DFT results

Task: estimate the ωB97M-V/SMD//B3LYP-D4 with 12 explicit outer waters result for the uncharged aqueous species [SbF2(OH)(H2O)2] (square pyramidal, singlet) (remark: a structure keeps a stray imaginary mode).
Answer: total intrinsic atomic orbital charge on the outer waters 0.11 e